Computed values

LaMnSi2 (Cmcm) by DFT-r2SCAN -> calculated band gap 0.00 eV
Ge3WN6 (P3m1) by DFT-r2SCAN -> calculated band gap 1.17 eV
NbBi2Sb (C2/m) by r2SCAN+rVV10 -> calculated band gap 0.00 eV
NiFe2O4 (Pmma) by r2SCAN+U -> calculated band gap 1.22 eV